First-principles data

HISS run on α-quartz SiO2 (space group P3221), C–K complex (C(O)–K(i)), net spin 2 μB at charge +1 and 1 μB at charge 0, in a metastable form at charge +1 (remark: a lower electronic state was found; one vibration describes it poorly; such values missed their lab check) finished: S (q = +1, from the q = 0 geometry) = 84, effective phonon frequency ħΩ for charge state +1 in the +1/0 configuration coordinate diagram = 26 meV, S (q = 0, from the q = +1 geometry) = 34, effective phonon frequency ħΩ for charge state 0 in the +1/0 configuration coordinate diagram = 35 meV, PL FWHM (0 K, electron capture, initial charge +1) = 0.51 eV
HSE06 run on cubic Y2O3 (space group Ia-3), Zn on Y's site, on the Y site with 6 O neighbours at a mean 2.28 Å, net spin 0 μB at charge -1 and 1 μB at charge -2 (remark: it has rearranged away from the named sites; one charge is never the lowest (negative U); one vibration describes it poorly; from an extrapolated curve; such values missed their lab check) finished: S (q = -2, from the q = -1 geometry) = 66
DD-r²SCAN run on monoclinic HfO2 (space group P21/c), vacancy of O next to interstitial H, on the O site with 4 Hf neighbours at a mean 2.20 Å, net spin 1 μB at charge 0 and 0 μB at charge -1, in a metastable form at charge 0 (remark: one charge is never the lowest (negative U); one vibration describes it poorly; such values missed their lab check) finished: S (q = 0, from the q = -1 geometry) = 33, effective phonon frequency ħΩ for charge state 0 in the 0/-1 configuration coordinate diagram = 47 meV, S (q = -1, from the q = 0 geometry) = 25, effective phonon frequency ħΩ for charge state -1 in the 0/-1 configuration coordinate diagram = 42 meV
r2SCAN run on beta-Ga2O3, N–vacancy complex (N(O)–Vac(O)), on the O site with 3 Ga neighbours at a mean 1.91 Å and the O site with 4 Ga neighbours at a mean 2.01 Å, net spin 0 μB at charge +1 and 1 μB at charge 0, in a metastable form at charge +1 (remark: one charge is never the lowest (negative U); one vibration describes it poorly; from an extrapolated curve; such values missed their lab check) finished: S (q = 0, from the q = +1 geometry) = 100
DD-r²SCAN run on HfZrO4 (space group Pc), Ga–vacancy complex (Ga(Hf)–Vac(O)), on the O site with 2 Hf + 1 Zr neighbours at a mean 2.11 Å, net spin 1 μB at charge 0 and 0 μB at charge -1 (remark: one charge is never the lowest (negative U); one vibration describes it poorly; such values missed their lab check) finished: S (q = 0, from the q = -1 geometry) = 68, effective phonon frequency ħΩ for charge state 0 in the 0/-1 configuration coordinate diagram = 23 meV, S (q = -1, from the q = 0 geometry) = 75, effective phonon frequency ħΩ for charge state -1 in the 0/-1 configuration coordinate diagram = 19 meV, PL FWHM (0 K, electron capture, initial charge 0) = 0.44 eV
DD-r²SCAN run on α-Ge, Ga–S complex (Ga(Ge)–S(Ge)), net spin 1 μB at charge 0 and 0 μB at charge -1 (remark: it has rearranged away from the named sites; one vibration describes it poorly; such values missed their lab check) finished: S (q = 0, from the q = -1 geometry) = 50, effective phonon frequency ħΩ for charge state 0 in the 0/-1 configuration coordinate diagram = 11 meV, S (q = -1, from the q = 0 geometry) = 12, effective phonon frequency ħΩ for charge state -1 in the 0/-1 configuration coordinate diagram = 13 meV
DD-r²SCAN run on zinc-blende CdTe (space group F-43m), H in an interstitial position, net spin 1 μB at charge 0 and 0 μB at charge -1 (remark: one charge is never the lowest (negative U); one vibration describes it poorly; such values missed their lab check) finished: S (q = 0, from the q = -1 geometry) = 56, effective phonon frequency ħΩ for charge state 0 in the 0/-1 configuration coordinate diagram = 12 meV, effective phonon frequency ħΩ for charge state -1 in the 0/-1 configuration coordinate diagram = 15 meV, spectral width of the emission at T = 0 K (h⁺ capture, initial q = -1) = 0.09 eV
DD-r²SCAN run on hexagonal La2O3 (space group P-3m1), Sn on La's site, net spin 0 μB at charge -1 and 1 μB at charge -2, in a metastable form at charge -1 (remark: one charge is never the lowest (negative U); one vibration describes it poorly; such values missed their lab check) finished: S (q = -1, from the q = -2 geometry) = 80, effective phonon frequency ħΩ for charge state -1 in the -1/-2 configuration coordinate diagram = 22 meV, effective phonon frequency ħΩ for charge state -2 in the -1/-2 configuration coordinate diagram = 14 meV
DD-r²SCAN run on 4H-SiC, C–F complex (C(Si)–F(C)), on the hexagonal site of Si and the quasi-cubic site of C, net spin 0 μB at charge +1 and 1 μB at charge 0 (remark: may be a broken-symmetry spin state; one vibration describes it poorly; such values missed their lab check) finished: S (q = +1, from the q = 0 geometry) = 22, effective phonon frequency ħΩ for charge state +1 in the +1/0 configuration coordinate diagram = 33 meV, S (q = 0, from the q = +1 geometry) = 22, effective phonon frequency ħΩ for charge state 0 in the +1/0 configuration coordinate diagram = 33 meV
r2SCAN run on zinc-blende AlAs (space group F-43m), interstitial H, net spin 0 μB at charge +1 and 1 μB at charge 0 (remark: a lower electronic state was found; one charge is never the lowest (negative U); one vibration describes it poorly; such values missed their lab check) finished: S (q = +1, from the q = 0 geometry) = 53, effective phonon frequency ħΩ for charge state +1 in the +1/0 configuration coordinate diagram = 29 meV, effective phonon frequency ħΩ for charge state 0 in the +1/0 configuration coordinate diagram = 32 meV
DD-r²SCAN run on diamond cubic Si (space group Fd-3m), Al–O complex (Al(Si)–O(i)), net spin 0 μB at charge +1 and 1 μB at charge 0 (remark: one charge is never the lowest (negative U); one vibration describes it poorly; from an extrapolated curve; such values missed their lab check) finished: S (q = +1, from the q = 0 geometry) = 16, S (q = 0, from the q = +1 geometry) = 44
HSE06 run on zinc-blende GaAs (space group F-43m), S on As's site next to a vacancy of As, net spin 0 μB at charge 0 and 1 μB at charge -1 (remark: the same atoms are lower as another defect; it has rearranged away from the named sites; one vibration describes it poorly; such values missed their lab check) finished: S (q = 0, from the q = -1 geometry) = 54, effective phonon frequency ħΩ for charge state 0 in the 0/-1 configuration coordinate diagram = 10 meV, S (q = -1, from the q = 0 geometry) = 82, effective phonon frequency ħΩ for charge state -1 in the 0/-1 configuration coordinate diagram = 9 meV, spectral width of the emission at T = 0 K (h⁺ capture, initial q = -1) = 0.08 eV
DD-r²SCAN run on rhombohedral LaAlO3 (space group R-3c), N substituting for O, net spin 0 μB at charge +3 and 1 μB at charge +2, in a metastable form at charge +3 (remark: a lower electronic state was found; one charge is never the lowest (negative U); one vibration describes it poorly; from an extrapolated curve; such values missed their lab check) finished: S (q = +2, from the q = +3 geometry) = 140
HSE06 run on HfSiO4 (space group I41/amd), Zn on Hf's site, net spin 0 μB at charge 0 and 1 μB at charge -1, in a metastable form at charge -1 (remark: a lower electronic state was found; one charge is never the lowest (negative U); one vibration describes it poorly; such values missed their lab check) finished: S (q = 0, from the q = -1 geometry) = 26, effective phonon frequency ħΩ for charge state 0 in the 0/-1 configuration coordinate diagram = 85 meV, S (q = -1, from the q = 0 geometry) = 160, effective phonon frequency ħΩ for charge state -1 in the 0/-1 configuration coordinate diagram = 29 meV
r2SCAN run on ZnTe (space group F-43m), H in an interstitial position, net spin 1 μB at charge 0 and 0 μB at charge -1 (remark: one charge is never the lowest (negative U); one vibration describes it poorly; from an extrapolated curve; such values missed their lab check) finished: S (q = 0, from the q = -1 geometry) = 58
DD-r²SCAN run on hexagonal BN, Al substituting for B, net spin 0 μB at charge 0 and 1 μB at charge -1 (remark: one charge is never the lowest (negative U); one vibration describes it poorly; such values missed their lab check) finished: S (q = 0, from the q = -1 geometry) = 71, effective phonon frequency ħΩ for charge state 0 in the 0/-1 configuration coordinate diagram = 28 meV, effective phonon frequency ħΩ for charge state -1 in the 0/-1 configuration coordinate diagram = 26 meV, spectral width of the emission at T = 0 K (h⁺ capture, initial q = -1) = 0.56 eV